Calculated properties

Q: What does DFT-r2SCAN give for an O atom (bonded to 1 In and 2 Ga; 2.97 Å from the defect) at an O vacancy holding one H (charge -1; as H on metal; the missing O was bonded to 2 In and 1 Ga; nearest metals Ga at 2.0 Å, In at 2.6 Å, In at 2.9 Å, Ga at 2.9 Å and Zn at 3.3 Å) in amorphous InGaZnO4 of low density (5.53 g/cm³) (remark: not checked against measurements; a learned potential made the glass; metals trap two of the electrons, and in HSE06 such forms are almost never as stable as charge +1; without the cell's charged background, about 0.2 eV higher per unit of positive charge; with the core hole its sign may differ)?
A: The initial-state O 1s binding-energy shift (relative to its element's mean in the defect-free film) is 0.16 eV and the initial-state O 1s binding-energy shift (relative to the same atom without the defect) is 0.41 eV.